DFT results

According to vdW-DF2, Cd₃HgSe₄(110) (space group Pmn2₁) (11.3 Å thin film) has a theoretical E_g of 0.85 eV.
At the PBEsol+D3(BJ) level, AgSnSiAs3 (space group P1) shows a theoretical E_g of 0.00 eV.
At the PBEsol+SOC level, MnPdPtO₆ (space group P312) shows a theoretical E_g of 0.75 eV.
At the hybrid DFT (HSE06) level, NaLi₄NBr₂(11-20) (space group R-3m) (7.6 Å thin film) shows a theoretical E_g of 2.18 eV.